DFT results

- MgNbRh2 (space group Fm-3m): AM05 near-Fermi-level density of states (DOS, window half-width ≈ 0.2 eV) 0.804 states/eV per atom, ⟨v_F⟩ 2.786 10⁵ m/s